DFT results

compound & space group & case & theory & remark & result \\
\hline
Al1 Cu3 La2 & #194 & (10-10) surface, d$_{slab}$ = 14.4 Å & HSE06 hybrid DFT & doubtful: it includes the strain energy of another functional's geometry & surface energy γ 0.9 J m⁻² \\
Hg4 Po3 Te1 & #221 & - & r2SCAN meta-GGA & - & mean atomic volume 30 A^3/atom \\
L12 CrPt3 & Pm-3m & Ga substituting for Cr, 1 in 8 & HSEsol & - & largest on-site spin moment 3.347 μB \\
kesterite Cu$_{2}$ZnSnSe$_{4}$ & - & substitutional Ni on the Sn site (Ni$_{\mathrm{Sn}}$), on 1 of 5 sublattice sites & r2SCAN+rVV10 & - & total spin magnetic moment of the cell 2 μB; largest on-site spin moment 1.244 μB \\
Pt1 Si2 & #58 & (110) surface, d$_{slab}$ = 12.3 Å & HSE06 hybrid DFT & - & computed electronic band gap 0.0 eV \\
ordered Rb$_{0.5}$Na$_{0.5}$PbAs & #156 & (11-20) surface, d$_{slab}$ = 6.4 Å & AM05 & - & electron affinity 2.7 eV \\
TiNiSb & F-43m & Bi substituting for Sb, 1 in 8 & r2SCAN meta-GGA & - & unit-cell parameter a 5.928 angstrom; average bond length at the dopant site (4 nearest neighbors) 2.626 angstrom; relative change in volume per atom 0.897 % \\
Al2B3As3Sb2 & Imm2 & (010) surface, 3.7 Å film & PET-MAD-S 1.6 (machine-learned potential) & doubtful: the cells may differ in a second way, such as a distortion that only some of them made, so their differences needn't come from the stated change & surface energy γ 0.6 J m⁻² \\
Pt5Al & P-62m & (10-10) surface, 4.1 Å film & WC & - & near-Fermi-level density of states (DOS, window half-width ≈ 0.2 eV) 1.592 states/eV per atom \\
CsHPtF6 & C2 & Sb substituting for Pt, 1 in 4 & DFT-LDA & - & computed widest gap in the density of states around E$_{F}$ 1.273 eV; computed energy separation between the highest filled and lowest empty states 0.000 eV \\
Mn5Ge3 & Im-3m & - & DFT (PBEsol) & - & mean atomic volume 12 A^3/atom \\
Fe6 Ga1 & #166 & (0001) surface, d$_{slab}$ = 5.7 Å & HSE06 hybrid DFT & doubtful: the cells may be in different spin or electronic states, so their differences needn't come from the stated change & magnetic moment 2.4 μB/atom \\
Ba6 F1 O5 & #12 & (010) surface, d$_{slab}$ = 5.8 Å & HSE06 hybrid DFT & doubtful: it includes the strain energy of another functional's geometry & surface energy γ 1.1 J m⁻² \\
Ni1 Y8 & #189 & substitutional Er on the Y site (Er$_{\mathrm{Y}}$) (14-fold site), 6.25% Er doping & r2SCAN meta-GGA & - & near-Fermi-level density of states (DOS, window half-width ≈ 0.4 eV) 1.200 states/eV per atom; electron spin polarization in an energy window around E$_{F}$ -12.79 %; largest on-site spin moment 3.002 μB \\
Cl6 Na1 Tl2 Y1 & #148 & - & HSE06 hybrid DFT & - & computed widest gap in the density of states around E$_{F}$ 5.311 eV; computed energy separation between the highest filled and lowest empty states 5.311 eV \\
Hf2TiVO8 & Pmmm & - & MS-B86bl & - & largest on-site spin moment 1.030 μB \\